Simulation summary

According to r²SCAN, Mg at the (21-31) twin boundary in hcp Ru (1.07 solute atoms per nm²) (remark: this method missed its lab check) has a segregation energy at the most favorable segregation site, referenced to the lowest-energy bulk Ru site (negative means segregation is favorable) of -0.85 eV.